compound; case; functional; remark; result
O impurity on an interstitial site at the 35.4° Σ27 (1 4̄ 1)/(1̄1 4̄ 5) asymmetric boundary in bcc Mo; site no. 36 of 87 in order of increasing energy from a machine-learning potential, 0.79 solutes per nm²; LAK + Landauer transport; the same calculation in r2SCAN missed its lab check on pure metals' clean boundaries; "impurity-induced excess boundary resistance (resistance × area) 0.050 fΩ m²; area-specific resistance 1.05 fΩ m²; R̄ (incident from (1 4̄ 1) grain) 55.6 %; R̄ (incident from (1̄1 4̄ 5) grain) 54.7 %; Landauer conductance per unit area 0.5272 ×10¹⁵ S/m²"
Zn at the (10-11)[1-210] symmetric tilt grain boundary in hcp Ru; substituting for Ru, 1.52 solute atoms per nm²; LAK + Landauer transport; "the same calculation in r2SCAN missed its lab check on pure metals' clean boundaries; may not be converged"; "impurity-induced excess boundary resistance (resistance × area) 0.178 fΩ m²; area-specific resistance 0.466 fΩ m²; average electron reflection coefficient 43.1 %; Landauer conductance per unit area 0.9259 ×10¹⁵ S/m²"